Simulation summary

Na/F co-doped SrTiO3 perovskite (1 Na replacing Sr and 1 F replacing O per 8 f.u.) (lowest arrangement found, stress-free, space group Cm, pseudocubic axes a ≤ b ≤ c) was studied in GGA-PBEsol (remark: the same calculation in r2SCAN+rVV10 missed its lab check; the cell is polar, so this may be a frozen ferroelectric's response; omits the quantum motion that keeps real SrTiO3 non-polar), where its soft-mode frequency ωs in the a direction equals 47 cm⁻¹, its soft-mode frequency along the b axis equals 47 cm⁻¹, its frequency of the soft mode polarized along c equals 84 cm⁻¹, its soft-mode fraction of the ionic dielectric constant along a equals 0.13, its soft-mode dielectric strength normalised to the sum over all polar phonons (E ∥ b) equals 0.13 and its soft-mode share of the c-axis lattice permittivity equals 0.19.

Within CCSD(T)//ωB97X-D3(BJ), the reaction Mo(CO)(PF3)(g) + e⁻ → Mo(PF3)⁻(g) + CO⁺(g) + e⁻ (remark: not checked against measurements; some of this molecule's thresholds have a large triples correction; a ground state's spin is unsure) is found to have a thermochemical reaction threshold ΔE(0 K) of 14.71 eV.

Within HSE06-D3(BJ)//r²SCAN+rVV10 with a ωB97M-V cluster correction, the etch step (*Si)2(*SiBr)SiBr + H2O(g) → (*Si)2SiBr(OH) + *SiHBr (H2O breaking the Si-Si dimer bond) on bromine-passivated Si(100)-2×1 surface with one bromine atom on each dimer atom (1.18 nm² cell) (remark: not checked against measurements) is found to have an E_ads = E(surface + reactant) − E(surface) − E(reactant) of -0.15 eV and a reaction energy from separated reactants to product of 0.06 eV.

A Zn atom (bonded to 4 O; 3.61 Å from the defect) at an O vacancy (charge +2; the missing O was bonded to 1 In and 2 Ga; nearest metals Ga at 1.9 Å, Ga at 2.2 Å, In at 2.3 Å, Zn at 2.8 Å and Zn at 2.9 Å) in a-InGaZnO4 was studied in r²SCAN (remark: not checked against measurements; a learned potential made the glass; without the cell's charged background, about 0.2 eV higher per unit of positive charge; with the core hole its sign may differ), where its initial-state zinc 1s core-electron binding energy minus its mean value in the film without defects equals 0.19 eV and its initial-state zinc 1s core-electron binding energy minus that of the same atom without the defect equals 0.10 eV.

Within r²SCAN, a Si dangling bond (backed by three Si, a model of the Pb1 centre) near the interface of SiO2/Si(001) (model 2) (1.1 Å into the Si from interface 2, total charge -1, reaction: Si-H → H in one of that atom's back bonds) (remark: one path at one site in one model; the bonds that change differ from those named; only H's modes are counted; the same calculation in HSE06 missed its lab check) is found to have a ΔZPE of the forward barrier for H of -0.060 eV, a change in forward barrier height due to zero-point energy, deuterated of -0.042 eV, a ΔZPE of the reverse barrier with hydrogen of -0.077 eV, a ZPVE correction to the reverse reaction barrier with D of -0.055 eV, a ZPE correction to the reaction energy (H) of 0.017 eV and a ΔZPE of reaction for D of 0.012 eV.

wurtzite AlN alloyed with Y at 16.7% of cation sites, with Y filling contiguous (0001) planes in turn (stress-free, Al40Y8N48 cell, single domain) was studied in GGA-PBEsol (remark: not checked against measurements), where its elastic stiffness constant C11 equals 298 GPa, its elastic stiffness constant C12 equals 117 GPa, its elastic stiffness constant C13 equals 113 GPa, its elastic stiffness constant C33 equals 287 GPa and its elastic stiffness constant C44 equals 51 GPa.

The ligand transfer F* + AlCl(CH3)2 → Cl* + AlF(CH3)2, which hands Cl to a top Zn atom (originally bonded to 5 F) on ZnF2(110) facet (1.65 nm² cell) was studied in ωB97M-V//r²SCAN+rVV10 (remark: not checked against measurements), where its E_ads of the reactant prior to reaction (more negative = stronger binding) equals -2.10 eV, its reaction energy before product desorption, relative to the separated reactants equals -1.79 eV and its net reaction energy including product desorption, relative to the separated reactants, for the lowest-energy surface form found equals -0.50 eV.

Within ωB97M(2)//PBE0-D3(BJ), the gas-phase reaction WO2F2 → WOF2 + O (remark: not checked against measurements) is found to have an enthalpy change for the reaction at 298 K of 686.1 kJ mol⁻¹.

Within LDA, polar orthorhombic ZrO2 (space group 29) with a cation-site Ti fraction of 6.25% (clamped to the polar phase's (111) plane at 0% biaxial strain, in its own lowest orientation, one quasi-random Zr30Ti2O64 cell) (remark: not checked against measurements) is found to have a film energy relative to the polar orthorhombic phase (Pca2_1) film of 0.0 meV per formula unit.

Within rev-vdW-DF2//r²SCAN+rVV10, the etch step *TaCl3 + *Cl → TaCl4(g) (the Ta is an adatom, and takes Cl from the terrace) on Ta(110) with 0.8 Cl per nm² on its terrace (1.23 nm² cell) (remark: not checked against measurements; the open-shell product is less sure) is found to have a ΔE_rxn including desorption of the products of 5.18 eV.

the ionizing electron–Ga(SH)3 collision producing Ga(SH)2 + SH⁺ + 2e in the gas phase was studied in CCSD(T)//ωB97X-D3(BJ) (remark: not checked against measurements), where its thermochemical reaction threshold ΔE(0 K) equals 13.84 eV.

Within rev-vdW-DF2, the CH3NHCH2/Ir(111) adsorption system is found to have a net atoms-in-molecules (AIM) charge of the adsorbate of 0.06 e, a work function change upon adsorption at one adsorbate per 1.03 nm² of -1.12 eV and a maximum harmonic vibrational wavenumber of the adsorbate of 3322 cm⁻¹.